DFT results

* TaSbO$_{5}$ (Cc): the study of doping limits (r2SCAN, against HSE06's band edges) p-type doping limit above the VBM 1.04 eV, upper limit of the Fermi level under n-type doping, measured down from the CBM 0.17 eV
* Cs₂ZnO₂ (#72): the study of doping limits (r2SCAN, against HSE06's band edges) p-type doping limit above the VBM 0.35 eV
* MgCs$_{2}$H$_{4}$ (I4/mmm): the study of doping limits (r2SCAN, against HSE06's band edges) p-type doping limit above the VBM 2.21 eV, upper limit of the Fermi level under n-type doping, measured down from the CBM 0.19 eV
* ZnSnCl6 (P312): the study of doping limits (r2SCAN+rVV10, against HSE06's band edges) p-type doping limit above the VBM 1.97 eV, upper limit of the Fermi level under n-type doping, measured down from the CBM 0.04 eV